Compound  Symmetry  System  Functional  Seebeck coefficient S at T = 300 K and doping concentration 1e+18 cm⁻³ [μV K⁻¹]  Seebeck coefficient S at T = 300 K and doping concentration 1e+19 cm⁻³ [μV K⁻¹]  Seebeck coefficient S at T = 300 K and doping concentration 1e+20 cm⁻³ [μV K⁻¹]  Seebeck coefficient S at T = 300 K and doping concentration 1e+21 cm⁻³ [μV K⁻¹]
KNO3 (nitrate of potash)  R3m, No. 160  positive charge carriers (holes)  HSE06 + SOC  685  487  292  123